When tetragonal La4Cu3Sb8 [P-4m2] is calculated with r2SCAN+rVV10, the ρ × λ (worst axis) is 229 ×10⁻¹⁶ Ω m². We ran r²SCAN on triclinic TlGeBrF6 [P1] and found that its average Bader volume per Tl atom is 17.4 Å³, its average Bader volume per Ge atom is 5.5 Å³, its average Bader volume per Br atom is 30.6 Å³ and its average Bader volume per F atom is 14.1 Å³. When BaRhPd2Ga4 [R-3m] is calculated with r²SCAN, the occupation n_4s per Ga atom is 1.2, the E_F-referenced center of mass of the occupied Ga 4s partial DOS is -6.54 eV, the occupation n_4p per Ga atom is 2.2 and the E_F-referenced center of mass of the occupied Ga 4p partial DOS is -3.31 eV. We ran r²SCAN on hexagonal Zr3IrPt2Al3 [P-62m] and found that its average Bader volume per Zr atom is 13.9 Å³, its average Bader volume per Ir atom is 34.3 Å³, its average Bader volume per Pt atom is 30.2 Å³ and its average Bader volume per Al atom is 7.4 Å³. As measured, Ti2FeRu2Rh3B2 (P4/mbm) has a saturation moment per atom of 0.22 μB (5 K, at 7 T). We ran r²SCAN on orthorhombic Ti2FeRu2Rh3B2 [Pbam] and found that its magnetic moment per atom is 0.45 μB per atom. When monoclinic La4CO2S [P2/m] is calculated with r²SCAN, the CIE L* is 52, the a* (CIELAB colour) is 11, the b* is 8 and the CIE 1976 a,b chroma is 13. When rhombohedral Sc3Rh4Bi [R-3m] is calculated with r²SCAN, the occupation n_3d per Sc atom is 1.8, the E_F-referenced center of mass of the occupied Sc 3d partial DOS is -2.67 eV, the occupation n_4d per Rh atom is 8.5, the E_F-referenced center of mass of the occupied Rh 4d partial DOS is -2.71 eV, the occupation n_6s per Bi atom is 1.7 and the E_F-referenced center of mass of the occupied Bi 6s partial DOS is -12.00 eV. When tetragonal Ca2YAg [P4mm] is calculated with r²SCAN, the formation energy from the elements is -0.12 eV/atom.